Simulation summary

crystal	symmetry	system	functional	remark	result
ZnYPO	#166	-	r²SCAN	-	square root of the c-axis mean-square displacement (MSD) of O at 298 K 0.074 Å; 298 K rms displacement ⟨u_⊥c²⟩^(1/2) of oxygen atoms 0.080 Å
Ba3MgIrO6	R-3c	-	r²SCAN	-	net spin moment 0.1 Bohr magnetons per atom
AlLu₃O₆	#36	-	r²SCAN	-	largest linear electro-optic coefficient 1.14 pm/V; (n³r)_max 8.42 pm/V; largest n³r divided by the dielectric constant along the field 0.64 pm/V
Hf3Ge2	P4/mbm	-	PBEsol + spin-orbit coupling	-	electron–phonon mass-enhancement parameter λ 0.39; proportion of the total e-ph coupling strength λ carried by the three lowest-lying branches 25 %; Tc 0.23 K; anisotropic superconducting transition temperature 0.33 K; Tc^McMillan 0.26 K; Allen–Dynes Tc 0.27 K
PtNiBi₂O₆	#146	-	r2SCAN+U	-	average on-site harmonic force constant for bismuth 163 N/m; average on-site harmonic force constant for nickel 178 N/m; average on-site harmonic force constant for platinum 648 N/m; average on-site harmonic force constant for oxygen 173 N/m
TaCuAg₂S₄	#31	-	r²SCAN	-	constant-volume specific heat (Cv, 298 K) 0.311 kJ/(kg K)
BeZnSe₂	#31	-	r²SCAN	-	constant-volume specific heat (Cv, 298 K) 0.378 kJ/(kg K)
beta-MoO₃	#14	conduction electrons	HSE06 + spin-orbit coupling	-	Seebeck coefficient (1e+18 cm⁻³ doping, 600 K) -692 μV K⁻¹; Seebeck coefficient (1e+19 cm⁻³ doping, 600 K) -494 μV K⁻¹; Seebeck coefficient (1e+20 cm⁻³ doping, 600 K) -296 μV K⁻¹; Seebeck coefficient (1e+21 cm⁻³ doping, 600 K) -108 μV K⁻¹
InSiTe₃	#162	-	HSE06 + spin-orbit coupling	-	Seebeck coefficient S of the undoped material at 600 K -75 μV K⁻¹; Seebeck coefficient S of the undoped material at 900 K -139 μV K⁻¹
Bi₂Sr₃BaO	#107	-	r2SCAN + spin-orbit coupling	The undoped crystal's own electrons and holes change the coefficient by 10 μV/K or more up to 10¹⁹ per cm³ at 900 K, and the second set's often at heavier doping and lower temperature too. Those values hang on the gap, and on giving electrons and holes the same relaxation time. r2SCAN usually makes a gap too narrow. HSE06 gives these bands a gap of 0.68 eV	intrinsic a-axis conductivity normalised by the relaxation time τ at 300 K 4.7e-05 ×10¹⁸ per Ω m s; intrinsic a-axis conductivity normalised by the relaxation time τ at 600 K 0.025 ×10¹⁸ per Ω m s; intrinsic a-axis conductivity normalised by the relaxation time τ at 900 K 0.24 ×10¹⁸ per Ω m s; c-axis electrical conductivity per relaxation time σ/τ of the undoped material at 300 K 3.9e-06 ×10¹⁸ per Ω m s; c-axis electrical conductivity per relaxation time σ/τ of the undoped material at 600 K 0.0021 ×10¹⁸ per Ω m s; c-axis electrical conductivity per relaxation time σ/τ of the undoped material at 900 K 0.022 ×10¹⁸ per Ω m s
CdI2-type VI₂	-	at 600 K	r2SCAN+U+rVV10	-	grain-interior phonon thermal conductivity parallel to a at 100 nm grain size 4.1 W m⁻¹ K⁻¹; κL ∥ b (within one 100 nm grain) 4.1 W m⁻¹ K⁻¹; lattice thermal conductivity along the c axis within a single 100 nm grain 0.35 W m⁻¹ K⁻¹
ZnVSiO5	P-1	at 300 K	r2SCAN+U	-	grain-interior phonon thermal conductivity parallel to a at 100 nm grain size 3.6 W m⁻¹ K⁻¹; κL ∥ b (within one 100 nm grain) 3.3 W m⁻¹ K⁻¹; lattice thermal conductivity along the c axis within a single 100 nm grain 3.3 W m⁻¹ K⁻¹